Simulation summary

At the PET-OMat-S (machine-learned potential) level, tetragonal Ti11PbAu4 (I4_1/amd) (pair in the far arrangement) shows a defect–defect interaction energy (negative if attractive) of 0.213 eV.